First-principles data

r²SCAN predicts that BiNb3 (Pm-3n, #223) has a density of 10.55 g/cm³, an energy above competing phases of 2 meV/atom and a states at Fermi level of 0.31 per eV per atom.
HSE predicts that β-BiO4Ta (temperature: 300) has a lattice thermal conductivity in its best direction at 300 K by the Boltzmann equation in HSE06 of 2.21 W/(m K), a mean lattice thermal conductivity with one isotope of each element at 300 K by the Boltzmann equation in HSE06 of 1.94 W/(m K), a share of the heat-carrying phonons' scattering that is by four-phonon collisions at 300 K by the Boltzmann equation in HSE06 of 12.5 %, a free path beyond which half of the heat is carried at 300 K by the Boltzmann equation in HSE06 of 5.9 nm, a lattice thermal conductivity along a at 300 K by the Boltzmann equation in HSE06 of 1.88 W/(m K) and a lattice thermal conductivity along b at 300 K by the Boltzmann equation in HSE06 of 1.76 W/(m K).